Computed values

Q: What does r2SCAN give for AuSn2 (Fm-3m, cubic)?
A: The formation energy is -0.03 eV per atom.
Measurements on AuSn2 (Pbca) find a formation enthalpy of -10.14 kcal/mol, or -0.1466 eV/atom (298.15 K).

Q: What does r2SCAN give for BrFK (I4/mmm, tetragonal)?
A: The formation energy is -2.04 eV per atom.